{"compound": "Cs2CdGeS4", "space_group": "I-4, tetragonal", "method": "HSE06", "calculated lowest direct bandgap [eV]": 3.244, "orientationally averaged effective hole mass (harmonic average) [mₑ]": 1.626, "Hill-averaged shear modulus G_H [GPa]": 10.51, "VRH-averaged elastic modulus E [GPa]": 27.96, "C11 [GPa]": 57.96, "C12 [GPa]": 23.59}
{"compound": "Lu3AlC2F4", "space_group": "Cm, monoclinic", "system": "at the lattice parameters of Lu3ScC2F4", "method": "HSE06", "calculated lowest direct bandgap [eV]": 2.606}
{"compound": "SrBi2O4", "space_group": "R-3m", "system": "+4.5% uniaxial strain along [11-20], other dimensions held", "method": "rVV10", "calculated lowest direct bandgap [eV]": 2.426}
{"compound": "Al3P2Sb", "space_group": "I-4m2", "method": "LDA", "calculated lowest direct bandgap [eV]": 1.152}
{"compound": "Ruddlesden-Popper Sr2TiO4", "space_group": "I4/mmm", "system": "+2.25% shear strain between [001] and [110]", "method": "HSE06", "calculated lowest direct bandgap [eV]": 3.647}
{"compound": "HP3-silicon disulfide", "system": "-0.8% biaxial strain parallel to (110)", "method": "M06", "calculated lowest direct bandgap [eV]": 5.082}
{"compound": "In4AlSb5", "space_group": "I-4m2", "method": "HSE06", "calculated lowest direct bandgap [eV]": 0.635}
{"compound": "In4AlAsSb4", "space_group": "R3m", "method": "r²SCANh+SOC", "remark": "doubtful: the gap is so narrow that the bands may be crossed or inverted", "calculated lowest direct bandgap [eV]": 0.120}